Calculated properties

DFT (PBE) predicts that a film, in (100) orientation, of MnP (roughly 8 angstroms thick) has a density of states within about 0.2 eV of the Fermi energy of 0.992 states/eV per atom.
r2SCAN+rVV10 gives tetragonal SrScSi4 (#119) a density of states within about 0.2 eV of the Fermi energy of 0.339 states/eV per atom.
DFT (LDA) predicts that the trigonal Si2CGe(11-20) surface (#156) (t_film = 10.3 Å) has a density of states within about 0.2 eV of the Fermi energy of 0.193 states/eV per atom.
DFT (PBE) predicts that the (110) surface of B2 ScAg (Pm-3m) (9.7 Å film) has a density of states within about 0.2 eV of the Fermi energy of 1.115 states/eV per atom.
r2SCAN+rVV10 gives cubic PdRu3 (#221) a density of states within about 0.2 eV of the Fermi energy of 1.115 states/eV per atom and a Fermi-surface average of vF of 5.377 10⁵ m/s.
DFT (r2SCAN) predicts that a film, in (010) orientation, of TiMo (t_film ≈ 12 Å, surface ∥ parent {110}_cubic) has a density of states within about 0.2 eV of the Fermi energy of 1.155 states/eV per atom.
DFT (LDA) gives the monoclinic PtPdTe4(0 1 0) surface (#12) (t_film = 8.1 Å) (remark: doubtful) a density of states within about 0.2 eV of the Fermi energy of 0.539 states/eV per atom.
vdW-DF-cx gives the (11-20) surface of TaNbN2 (P-6m2) (7.3 Å film) a density of states within about 0.2 eV of the Fermi energy of 0.518 states/eV per atom.
WC gives the fcc Al(1 1 1) surface (t_film = 7.0 Å) (remark: doubtful) a density of states within about 0.2 eV of the Fermi energy of 0.333 states/eV per atom.
DFT (PBEsol) gives the rhombohedral ordered W0.8Mo0.2(0001) surface (#166) (t_film = 4.5 Å) a density of states within about 0.2 eV of the Fermi energy of 0.704 states/eV per atom.
DFT (PBEsol) predicts that FeNiSi4 (R-3m) has a density of states within about 0.2 eV of the Fermi energy of 0.429 states/eV per atom.
DFT (LDA) predicts that the hexagonal ScSn3(0001) surface (#194) (t_film = 11.3 Å) has a density of states within about 0.2 eV of the Fermi energy of 0.709 states/eV per atom.